Computed values

Crystal & Symmetry & System & Method & Result \\
\hline
3C-CSi & #216 & beryllium at the silicon position (BeSi), 3C polytype, charge -1, spin 1/2, about C3v symmetry, nucleus: Be with 3 C at 1.82 to 1.83 Å, part of the defect, 2.3 Å from the atom with the most spin & PBEsol on HSE06 geometries & isotropic ⁹Be hyperfine coupling a -0.85 MHz; axial ⁹Be hyperfine coupling b (A∥ = a + 2b) -1.08 MHz; quadrupole coupling eQVzz/h of ⁹Be 1.55 MHz; net spin on the atom (in its Voronoi cell) 0.049 electrons \\
GaN & - & beryllium-manganese pair ($\mathrm{Be_{i}}$–$\mathrm{Mn_{Ga}}$), charge +2, spin 2, about Cs symmetry, nucleus: Be with 3 N at 1.64 to 1.68 Å and 6 Ga at 2.24 to 2.61 Å, part of the defect, 3.84 Å from the atom with the most spin & HSE06 hybrid DFT & isotropic ⁹Be hyperfine coupling a -1.18 MHz; axial ⁹Be hyperfine coupling b (A∥ = a + 2b) -0.25 MHz; quadrupole coupling eQVzz/h of ⁹Be 1.85 MHz; field-gradient asymmetry η 0.16; net spin on the atom (in its Voronoi cell) 0.012 electrons; net s spin on the atom (in its PAW sphere) 0.003 electrons \\
AlN & - & magnesium-beryllium pair (MgAl–BeAl), charge -1, spin 1/2, about Cs symmetry, nucleus: Be with 4 N at 1.79 to 1.85 Å, part of the defect, 1.83 Å from the atom with the most spin & PBEsol on HSE06 geometries & isotropic ⁹Be hyperfine coupling a 2.98 MHz; axial ⁹Be hyperfine coupling b (A∥ = a + 2b) -0.53 MHz; quadrupole coupling eQVzz/h of ⁹Be 0.41 MHz; net spin on the atom (in its Voronoi cell) 0.002 electrons \\
C & #227 & beryllium on a lattice site (BeC), charge +1, spin 3/2, about Td symmetry, nucleus: Be with 4 C at 1.69 to 1.70 Å, part of the defect and with the most spin & r²SCAN on HSE06 geometries & isotropic ⁹Be hyperfine coupling a 2.94 MHz; axial ⁹Be hyperfine coupling b (A∥ = a + 2b) 0.00 MHz; quadrupole coupling eQVzz/h of ⁹Be 0.00 MHz; net spin on the atom (in its Voronoi cell) 0.263 electrons \\